Calculated properties

compound  theory  remark  ΔE$_{rxn}$ (species adsorbed separately) [eV]
the reaction CF2C(O)CHC(CF3)O* → CF3C(O)CHC(CF)O* + F* on Ru(0001)  r2SCAN+rVV10//rev-vdW-DF2  not checked against measurements  -0.55